DFT results

crystal; space group; system; theory; remark; result
RbY3Te5; C2/m; -; r2SCAN+rVV10; -; V/N 36.9 Å³ per atom
NaPb3Se4; Pm-3m; -; r2SCAN; -; E_form -0.72 eV per atom
AuSn2P2; R-3m; -; r2SCAN; -; width of the energy window containing the central 80% of the filled gold d-orbital weight 2.06 eV
Ba3Fe2O7; P2_1/m; -; r2SCAN+U; -; V/N 14.6 Å³ per atom
Np2Rh2In; P4/mbm; -; r2SCAN; -; "ρ 12.32 g/cc; formation energy with respect to competing phases -112 meV per atom; cohesive energy 5.09 eV per atom; Fermi-level density of states 0.76 per eV per atom"
K2SbBr6; P2_1/c; -; HSE06; -; calculated energy gap 0.00 eV
Hg2PtI6; P-1; -; vdW-DF3-opt2; -; "ρ 6.91 g/cc; formation energy with respect to competing phases 35 meV per atom"
GdPtAs; P6_3mc; -; r2SCAN; -; "ρ 11.45 g/cc; formation energy with respect to competing phases 11 meV per atom; cohesive energy 5.54 eV per atom; Fermi-level density of states 0.23 per eV per atom"
Re2FeB; Cmcm; -; r2SCAN; -; "max. atomic moment 2.45 Bohr magnetons; μ_0M 0.59 T; absolute value of the spin polarization at E_F 8 %; lowest energy among non-FM spin configurations, referenced to FM 14 meV per magnetic atom"
BaSrO2; P6_3/mmc; -; HSEsol; -; calculated energy gap 4.22 eV
Tl2AgBSe4; Pc; -; PBEsol; -; E_form -0.18 eV per atom
MoB; I41/amd; -; r2SCAN, quasi-harmonic to first order; -; "average linear CTE at 300 K (r2SCAN) 5.5 10⁻⁶/K; average linear thermal expansion coefficient from 300 to 1000 K calculated with r2SCAN 6.7 10⁻⁶/K; r2SCAN-calculated mean Grüneisen constant at 300 K 1.75; constant-volume thermal pressure coefficient at 300 K from the r2SCAN functional 5.24 MPa/K"
CaLuPd6Ge; R3m; -; r2SCAN; -; E_form -0.76 eV per atom
LaScS3; Pnma; -; HSE06; -; calculated energy gap 2.79 eV
Ag2MnF6; P-31m; -; r2SCAN+U; the magnetic order is undecided; magnetization M 0.33 Bohr magnetons per atom
LiLu3Co2C3; Cccm; no spin; r2SCAN; -; V/N 14.3 Å³ per atom